Simulation summary

[DD-r²SCAN] monoclinic hafnia, Tc incorporated on the Hf sublattice, spin state with total moment 1 μB for defect charge +2 and 2 μB for defect charge +1: transition level ε(+2/+1) measured from the VBM = 1.25 eV, transition level ε(+2/+1) measured down from the CBM = 5.33 eV
[DD-r²SCAN] 4H-SiC (P6_3mc), palladium-for-silicon substitution (PdSi), Si_h site, net magnetic moment 2 μB when the charge is 0 and 3 μB when it is -1: transition level ε(0/-1) measured from the VBM = 1.61 eV, transition level ε(0/-1) measured down from the CBM = 1.89 eV